Formula; Symmetry; System; Functional; True compressive stress at 0.8% compression [GPa]; True compressive stress at 2% compression [GPa]; True compressive stress at 4% compression [GPa]; True compressive stress at 6% compression [GPa]; True compressive stress at 8% compression [GPa]; True compressive stress at 10% compression [GPa]
lithium tantalate; R3c, no. 161; structure type LiNbO3, compressive load ∥ [2-1-10], other σij = 0; r2SCAN; 1.77; 4.40; 8.77; 13.0; 17.1; 20.9